DFT results

At the TASK level, CeScSb [I4/mmm, no. 139] shows a net moment of 1.03 μB/atom.
At the PBEsol level, InMnF3 [Ama2, no. 40] (remark: not the ground state; doubtful: it relaxed to a cell whose proportions differ from the given one's by over 8%) shows a net moment of 1.00 μB/atom.
According to PBEsol, Ba3Zn2NiO6 [C2, no. 5] has a net moment of 0.17 μB/atom.
According to PBEsol, Mn3Fe2Co6Ge [Imm2, no. 44] has a net moment of 1.89 μB/atom.
According to rVV10, a sheet of VPt3S4Se4 [Pm] (1 layer) has a net moment of 0.08 μB/atom.
At the r2SCAN+rVV10 level, a (100)-oriented surface of NiTaO4 [I4_1md, no. 109] (thickness t = 9.8 Å) shows a net moment of 0.17 μB/atom.
According to HSE06, KMnSbI6 [P312, no. 149] has a net moment of 0.56 μB/atom.
At the PBEsol+SOC level, a (11-20)-oriented surface of LiDySe2 [R-3m, no. 166] (thickness t = 4.0 Å) shows a net moment of 1.23 μB/atom.
At the PBEsol level, CaRuPb2O6 [P21/c] shows a net moment of 0.15 μB/atom.
At the r2SCAN+rVV10 level, VHf2S6 [P-31m, no. 162] shows a net moment of 0.11 μB/atom.
According to HSE06, the (110) surface of FeCoGaSi [F-43m] (3.9 Å film) has a net moment of 1.00 μB/atom.
According to r2SCAN, a (001)-oriented surface of Cr2As [P4/nmm, no. 129] (thickness t = 12.4 Å) has a net moment of 1.84 μB/atom.
At the r2SCAN level, CoPdNi2 [P-6m2] shows a net moment of 0.89 μB/atom.
According to LDA, a slab cut parallel to the (0001) plane of iron (around 8 Å in thickness) has a net moment of 0.30 μB/atom.
According to HSE06, elpasolite Cs2NaUCl6 has a net moment of 0.30 μB/atom.
According to PBEsol, the (110) surface of rutile VO2 [P42/mnm] (6.4 Å film) has a net moment of 0.32 μB/atom.
At the PBEsol level, a (110)-oriented surface of DyCd [Pm-3m, no. 221] (thickness t = 13.1 Å) shows a net moment of 2.35 μB/atom.
At the HSE06 level, the (110) surface of Y3Co2Ni [P4/mmm] (4.7 Å film) shows a net moment of 0.31 μB/atom.
At the HSE06 level, the (11-20) surface of BaNbRhO6 [P312] (5.3 Å film) shows a net moment of 0.00 μB/atom.
According to HSE06, InRuCo2C [Cmmm] has a net moment of 0.50 μB/atom.
At the optPBE-vdW level, a (100) film of Ca2CuFeO3S (about 8 Å thick, with Mn for the outermost Fe) shows a net moment of 0.47 μB/atom.
According to PBEsol, DyTi2InGa3 [Fmm2, no. 42] has a net moment of 0.66 μB/atom.
According to r2SCAN, the (100) surface of FeCoSn4 [I422] (9.5 Å film) has a net moment of 0.60 μB/atom.
According to PBEsol+SOC, a (100)-oriented surface of CeCoGe3 [I4mm, no. 107] (thickness t = 6.4 Å) has a net moment of 0.08 μB/atom.